Computed values

Zn4Sn2SiGeN8 in P1 by PET-MAD-S 1.6+D3(BJ) (machine-learned potential) -> volume 12 Å³/atom